Calculated properties

formula; space group; case; functional; formation energy [eV]
hexagonal LaH3O3; P63/m; neutral H interstitial, 28-atom cell, from the pure elements; PBEsol; 1.60